DFT results

trigonal Al2SrSi2 (P-3m1, No. 164), (11-20) face, 8.4 Å thick layer / PET-OMat-S (machine-learned potential) / surface energy: 0.73 J/m²
orthorhombic NbTaCN (Imm2, No. 44), (1 0 0) face, 7.5 Å thick layer / PBEsol (remark: doubtful: it includes the strain energy of another functional's geometry) / surface energy: 3.12 J/m²
ScGaN2 (P3m1), (11-20) surface, 6.7 Å film / PW91 (remark: doubtful: it includes the strain energy of another functional's geometry) / surface energy: 1.55 J/m²
vacancy-ordered double perovskite cesium chlorostannate, (1 1 1) face, 6.0 Å thick layer / PBEsol / surface energy: 0.07 J/m²
NaAsF6 (Fm-3m), (001) surface, 8.1 Å film / PBEsol / surface energy: 0.08 J/m²
monoclinic Al4Ni3 (C2/m, No. 12), (0 0 1) face, 9.1 Å thick layer / AM05 (remark: doubtful: it includes the strain energy of another functional's geometry) / surface energy: 1.74 J/m²
orthorhombic Sn8AuPd (C222, No. 21), (0 1 0) face, 17.4 Å thick layer / PBEsol / surface energy: 0.46 J/m²
cubic Ru2NbTi (Fm-3m, No. 225), (1 1 0) face, 4.4 Å thick layer / PBEsol / surface energy: 2.35 J/m²
L11 PtCo, (11-20) face, 6.7 Å thick layer / PBEsol / surface energy: 2.40 J/m²
orthorhombic NbTa2Ge6 (C222, No. 21), (0 0 1) face, 20.4 Å thick layer / r2SCAN (remark: doubtful: it includes the strain energy of another functional's geometry) / surface energy: 1.89 J/m²
rhombohedral Zn2SSe (R3m, No. 160), (11-20) face, 7.9 Å thick layer / Stillinger-Weber (force field) / surface energy: 1.04 J/m²
rock-salt MgSe (Fm-3m), (110) surface, 7.8 Å film / PBE / surface energy: 0.63 J/m²
rhombohedral HgCdSSe (R3m, No. 160), (11-20) face, 8.6 Å thick layer / PBE / surface energy: 0.20 J/m²
α-quartz germanium(IV) oxide (P3121, No. 152), (0001) face, 9.4 Å thick layer / PBE (remark: doubtful: it includes the strain energy of another functional's geometry) / surface energy: 1.07 J/m²
rhombohedral Mg2AsI (R3m, No. 160), (11-20) face, 4.5 Å thick layer / PW91 (remark: doubtful: it includes the strain energy of another functional's geometry) / surface energy: 0.26 J/m²
orthorhombic GaIn2P2As (Imm2, No. 44), (0 1 0) face, 6.2 Å thick layer / PBE+D3(BJ) (remark: doubtful: it includes the strain energy of another functional's geometry) / surface energy: 0.83 J/m²